Q: What does r²SCAN give for Zr6PtPd (100) (I4/mmm, #139) (4.7 Å slab)?
A: The surface energy σ is 1.58 J/m2.

Q: What does PBEsol give for KAs (001) (P2_12_12_1, #19) (5.8 Å slab)?
A: The electron affinity is 1.15 eV.